Calculations on a Ba4FeNbO8(102) slab (P21/c, monoclinic) with DFT-r2SCAN yield a surface energy of 0.7 J/m2.
Calculations on a FeIr4(231) slab (I4/m, tetragonal) with DFT-r2SCAN yield a surface energy of 2.7 J/m2.
Calculations on a Fe3NiP2(010) slab (Pmc21, orthorhombic) with DFT-r2SCAN yield a surface energy of 1.4 J/m2.
With DFT-r2SCAN, we obtain for a MnAl5(0001) slab (P-62m, hexagonal) a surface energy of 1.0 J/m2.
With DFT-r2SCAN, we obtain for a Pd7Au3(310) slab (C2/m, monoclinic) a surface energy of 1.5 J/m2.
Calculations on a Cs2RuO4(001) slab (Pnma, orthorhombic) with DFT-r2SCAN yield a surface energy of 0.2 J/m2.
Calculations on a chalcopyrite CuInS2(110) slab (I-42d, tetragonal) with r²SCAN+rVV10 yield a surface energy of 0.7 J/m2.
With DFT-r2SCAN, we obtain for a BaCuN(11-2) slab (C2/c, monoclinic) a surface energy of 0.8 J/m2.
With r²SCAN+U, we obtain for a Sr2CrSbO6(110) slab (C2/m, monoclinic) a surface energy of 1.4 J/m2.
With DFT-r2SCAN, we obtain for the (311) surface of MgSc2S4 (Fd-3m) a surface energy of 0.8 J/m2.
With r²SCAN+rVV10, we obtain for an In2SnTe(110) slab (I-42d, tetragonal) a surface energy of 0.5 J/m2.
With DFT-r2SCAN, we obtain for a MnCo5(010) slab (Cmmm, orthorhombic) a surface energy of 2.4 J/m2.